| Formula | Symmetry | System | Method | Remark | Surface energy [J/m2] | experimental value |
|---|---|---|---|---|---|---|
| MoGe2 | Pnma | (100) surface, 12.6 Å film | PET-MAD-S 1.6 (machine-learned potential) | - | 1.72 | - |
| B1 ScSb | - | (001) face, 8.8 Å film | DFT (PBEsol) | doubtful: it includes the strain energy of another functional's geometry | 0.68 | - |
| ordered Al₀.₂₅Ga₀.₇₅N | Cm, monoclinic | (010) face, 7.9 Å film | DFT (PBEsol) | - | 2.02 | - |
| ruthenium cobalt silicide RuCoSi₂ | P2₁, monoclinic | (001) face, 13.7 Å film | PET-OMat-S (machine-learned potential) | - | 1.93 | - |
| Mg2Zn2S3Se | P3m1 | (11-20) surface, 9.8 Å film | DFT (PBEsol) | - | 0.51 | - |
| ordered Ta₀.₅Nb₀.₅Se₄ | P422, tetragonal | (100) face, 11.8 Å film | SevenNet-l3i5 (machine-learned potential) | - | -0.07 | - |
| WSiC2 | R3m | (11-20) surface, 9.3 Å film | DFT (PBE) | - | 1.92 | - |
| gallium niobium oxide GaNbO₄ | C2/m, monoclinic | (110) face, 7.2 Å film | MACE-MPA-0 (machine-learned potential) | - | 0.50 | - |
| CuAu-type NaBi | - | (110) face, 9.6 Å film | DFT (PBEsol) | - | 0.32 | - |
| 4H-Au | P6₃/mmc, hexagonal | (0001) face, 7.2 Å film | PET-MAD-S 1.6 (machine-learned potential) | - | 0.80 | Au (Fm-3m): mean surface energy 1.41 J/m² (at melting point, in vacuum, zero creep) |
| In₃As₂Sb | P3m1, trigonal | (112̄0) face, 4.4 Å film | PET-OMAD-S (machine-learned potential) | - | 0.41 | - |
| TiW | Cmmm | (010) surface, 4.5 Å film | MACE-MPA-0 (machine-learned potential) | - | 2.27 | - |
| cubic BAs | - | (110) face, 8.5 Å film | DFT (PBE) | - | 1.45 | - |
| CaB6 | Pm-3m | (110) surface, 5.8 Å film | DFT (r2SCAN) | - | 3.05 | - |
| calcium aluminum silicide CaAl₂Si₂ | P3̄m1, trigonal | (112̄0) face, 8.3 Å film | MACE-MPA-0 (machine-learned potential) | - | 0.94 | - |
| nickel boride Ni₂B | I4/mcm, tetragonal | (101) face, 8.0 Å film | SevenNet-0 (machine-learned potential) | - | 1.96 | - |